DFT results

clean (0001)-oriented ruthenium surface, one impact of a neutral 25 eV Ar atom, incident along the normal, on a line that passes 0.77 Å from Ru at the top and 1.30 Å from Ru 2.0 Å below the top, slab at 0 K, at the moment of the greatest force on the projectile by PBEsol on r2SCAN geometries (remark: not checked against measurements; one trajectory, not a mean) → potential energy change ΔE_pot from the resting slab and far-off projectile 14.80 eV
fluorinated m-HfO2(-111) (18.3 F/nm²), one impact of a neutral 5 eV F atom, incident along the normal, aimed at a point 0.1 Å from the highest Hf atom, on a line that passes 0.54 Å from F 1.8 Å above the top and 0.10 Å from Hf at the top, slab at 0 K, at the moment of the greatest force on the projectile by PBEsol on r2SCAN geometries (remark: not checked against measurements; one trajectory, not a mean) → potential energy change ΔE_pot from the resting slab and far-off projectile 1.85 eV
clean Si0.5Ge0.5(100) with the p(2×2) buckled-dimer reconstruction, one impact of a neutral 35 eV Ar atom, incident along the normal, aimed at a point 0.1 Å from the middle of the widest gap between the top atoms, on a line that passes 0.51 Å from Ge 2.9 Å below the top and 1.52 Å from Ge 4.3 Å below the top, slab at 0 K, at the moment of the greatest force on the projectile by RPBE on r2SCAN geometries (remark: not checked against measurements; one trajectory, not a mean) → potential energy change ΔE_pot from the resting slab and far-off projectile 21.55 eV
rearranged form of amorphous Si3N4 with F and NH, one impact of a neutral 15 eV Ar atom, incident along the normal, on a line that passes 1.77 Å from H 0.7 Å above the top and 1.30 Å from N at the top, slab at 0 K, at the moment of the greatest force on the projectile by r2SCAN+rVV10 on r2SCAN geometries (remark: not checked against measurements; one trajectory, not a mean; a learned potential made the glass) → potential energy change ΔE_pot from the resting slab and far-off projectile 7.72 eV